Calculated properties

With r²SCAN, we obtain for V2Co3B2 [Cmmm] a reflectance (450 nm) of 59 %, a reflectance (550 nm) of 59 %, a reflectance (633 nm) of 58 % and a reflectance (650 nm) of 58 %.
With r²SCAN, we obtain for LaOs4B4 [P42/n, no. 86] a reflectance (450 nm) of 47 %, a reflectance (550 nm) of 49 %, a reflectance (633 nm) of 48 % and a reflectance (650 nm) of 48 %.
With r²SCAN, we obtain for Sc3Cu4Zn2 [C2/m, no. 12] a reflectance (450 nm) of 44 %, a reflectance (550 nm) of 54 %, a reflectance (633 nm) of 60 % and a reflectance (650 nm) of 61 %.
Calculations on Cu2Sn [Fd-3m, no. 227] with r²SCAN yield a reflectance (450 nm) of 73 %, a reflectance (550 nm) of 74 %, a reflectance (633 nm) of 75 % and a reflectance (650 nm) of 75 %.